DFT results

Compound & Case & Functional & Remark & Ground-state Bader charge of O [e] & Bader charge on O in the core-hole state, including the charge of the hole [e] & Bader electrons gained by the adsorbate upon core-hole creation (overestimates the charge transfer) \\
\hline
clean monoclinic HfO2(001) surface & O atom (bonded to H and C, and to Hf of the surface; donating an H bond to O) of intact adsorbed HCOOH, coverage 0.95 per nm² & r2SCAN on r2SCAN+rVV10 geometries & the surface is metastable, as it has a lower form; at best metastable, as a reacted form is lower; a bond of the surface opens & -1.22 & -0.94 & 0.30 \\